First-principles data

V₄SrO₁₀ (No. 2) was studied in HSE06, where its theoretical band-gap energy equals 2.69 eV.